Computed values

Calculations on C5H9N2O8Tm [C222_1] with r²SCAN+rVV10 yield an energy spacing of the two uppermost valence bands of 0.02 eV. With DFT (r2SCAN), we obtain for KGa(SO4)2 [C2/m] an energy spacing of the two uppermost valence bands of 0.12 eV. Calculations on C16H14Cu2I2N4S2 [P21/c] with r²SCAN+rVV10 yield an energy spacing of the two uppermost valence bands of 0.00 eV. With r²SCAN+rVV10, we obtain for C12H14N2O7S [P-1] an energy spacing of the two uppermost valence bands of 0.57 eV. With r²SCAN+rVV10, we obtain for C6H8N10O10 [P-1] an energy spacing of the two uppermost valence bands of 0.20 eV. With DFT (r2SCAN), we obtain for InB3O6 [Ibam] an energy spacing of the two uppermost valence bands of 0.20 eV. With DFT (r2SCAN), we obtain for ordered Sn0.75Ge0.25O2 [Immm] an energy spacing of the two uppermost valence bands of 0.61 eV. With DFT (r2SCAN), we obtain for Ca3GaP3 [Cmce] an energy spacing of the two uppermost valence bands of 0.01 eV.